First-principles data

Compound & Symmetry & Case & Functional & Result \\
\hline
NbAu$_2$Ag & No. 123 & - & PET-OMat-S (machine-learned potential) & heat of formation -0.1 eV/atom \\
Hf2Te3 & R-3 & (10-10) surface, 7.9 Å film & r2SCAN & mean nearest-neighbour distance 2.749 Å; height difference between the highest and lowest nuclei in the film 7.175 Å; separation of the closest pair of atoms 2.673 Å \\
cubic La$_2$O$_3$ & - & $\mathrm{Nb_{La}}$ (site 1 of 2), 1 out of 16 & r2SCAN & unit-cell parameter a 11.28 Å; mean dopant–neighbour distance over the 6 closest atoms 2.116 Å; change in average atomic volume -2.727 % \\
Pt2Cu3Zn3 & Pmmm & neutral Cu vacancy (next to 2 Cu, 4 Pt and 6 Zn), 32-atom cell, from the pure elements & PBEsol & energy of formation 1.0 eV \\